Simulation summary

Crystal  Symmetry  Method  Result
Sr2La2CuMnO8  #12  r2SCAN+U  maximum spin moment within an atomic sphere 2.57 μ_B
RbLi2TeCl  I4mm  r2SCAN+rVV10 shifted to the HSE06 gap  n(E ⊥ c) at 589 nm 1.97; index of refraction for c-polarized light (589 nm) 1.99
Ga2Te2S  Cc  r2SCAN+rVV10  centre of gravity of the occupied Te 5p states with respect to the top of the valence band -2.35 eV; electron occupation of the 3p subshell per sulfur atom 4.6; centre of gravity of the occupied S 3p states with respect to the top of the valence band -2.29 eV
MnPt6Zn5  Cmmm  r2SCAN  maximum spin moment within an atomic sphere 4.05 μ_B
Ti2RuIr  P4/mmm  r2SCAN  average partial charge on titanium by Bader partitioning 1.50 e; average partial charge on ruthenium by Bader partitioning -1.19 e; average partial charge on iridium by Bader partitioning -1.81 e
Y8GaGe5  #82  r2SCAN  minimum yttrium–germanium bond distance d_min 2.89 Å; minimum yttrium–gallium bond distance d_min 2.92 Å
Eu2GeSe4  #4  r2SCAN+rVV10  ΔE to next VB (same spin) 0.00 eV; absolute energy difference between the majority- and minority-spin VBMs 1.81 eV
BaZnSi  P-6m2  r2SCAN  minimum zinc–silicon bond distance d_min 2.50 Å; minimum barium–zinc bond distance d_min 3.51 Å